- SrCuMnTe₃ (space group P2₁/m), (010)-oriented surface, 8.3 Å film: r2SCAN surface energy γ 0.37 J/m2
- TaSn₂ (space group P6₂22), (0001)-oriented surface, 9.8 Å film: MACE-MPA-0 (machine-learned potential) surface energy γ 0.93 J/m2
- TiMo₂Al (space group F4̄3m), (110)-oriented surface, 4.4 Å film: PBEsol surface energy γ 2.30 J/m2
- TiMo6 (space group Fmmm), (001) surface, 15.4 Å film: PET-OMat-S (machine-learned potential) surface energy γ 2.82 J/m2
- Ir₃CuZn₄ (space group I4/mmm), (100)-oriented surface, 10.5 Å film: rev-vdW-DF2 (remark: doubtful: it includes the strain energy of another functional's geometry) surface energy γ 1.85 J/m2
- half-Heusler TaCoSn, (110)-oriented surface, 6.2 Å film: PET-OMat-S (machine-learned potential) surface energy γ 2.04 J/m2
- TaCu₅ (space group P4/mmm), (110)-oriented surface, 7.7 Å film: optPBE-vdW (remark: doubtful: it includes the strain energy of another functional's geometry) surface energy γ 1.78 J/m2
- KHS (space group R3m), (112̄0)-oriented surface, 12.3 Å film: r²SCAN+rVV10 (remark: doubtful: it includes the strain energy of another functional's geometry) surface energy γ 0.30 J/m2
- Ti₄Mo (space group P2₁/m), (010)-oriented surface, 4.4 Å film: PBEsol surface energy γ 1.96 J/m2
- NbRuP (space group Pnma), (001)-oriented surface, 10.7 Å film: BEEF-vdW (remark: doubtful: it includes the strain energy of another functional's geometry) surface energy γ 2.66 J/m2
- Hf₄C₂SiGe (space group P6̄m2), (112̄0)-oriented surface, 8.1 Å film: HSE03 (remark: doubtful: it includes the strain energy of another functional's geometry) surface energy γ 2.30 J/m2
- LaBrI₂ (space group P2₁/m), (010)-oriented surface, 11.4 Å film: PBEsol surface energy γ 0.30 J/m2
- Co₂Pd₂Ni₃ (space group R3m), (112̄0)-oriented surface, 5.1 Å film: r2SCAN surface energy γ 1.93 J/m2
- ZrPtSi (space group P6₃mc), (101̄0)-oriented surface, 3.6 Å film: HSE12s (remark: doubtful: it includes the strain energy of another functional's geometry) surface energy γ 2.28 J/m2
- VW₄Si₃ (space group I4/mcm), (101)-oriented surface, 8.6 Å film: HISS (remark: doubtful: it includes the strain energy of another functional's geometry) surface energy γ 2.70 J/m2
- W₃Mo₃Al₂ (space group R32), (101̄0)-oriented surface, 8.1 Å film: PBEsol surface energy γ 3.23 J/m2
- orthorhombic CaPbO₃, (100)-oriented surface, 5.9 Å film: r2SCAN surface energy γ 1.05 J/m2
- SrIr2CuGa4 (space group R-3m), (11-20) surface, 6.3 Å film: PET-OMat-S (machine-learned potential) surface energy γ 0.88 J/m2
- Al₅As₂Sb₃ (space group Cm), (010)-oriented surface, 8.4 Å film: PET-OMat-S (machine-learned potential) surface energy γ 0.57 J/m2
- Ba₂CaF₆ (space group Immm), (010)-oriented surface, 5.9 Å film: PET-MAD-S 1.6 (machine-learned potential) surface energy γ 0.69 J/m2
- BaMgAg (space group I4/mmm), (100)-oriented surface, 11.8 Å film: PET-OMAD-S (machine-learned potential) surface energy γ 0.51 J/m2
- MgGaAs (space group C2), (100)-oriented surface, 3.7 Å film: MACE-MPA-0 (machine-learned potential) (remark: doubtful) surface energy γ 0.37 J/m2
- CrPd₄Au₄ (space group I4/mmm), (100)-oriented surface, 8.4 Å film: MACE-MPA-0 (machine-learned potential) (remark: not the ground state) surface energy γ 1.37 J/m2
- CoPt₃Ni₃ (space group Imm2), (010)-oriented surface, 3.6 Å film: r2SCAN surface energy γ 2.17 J/m2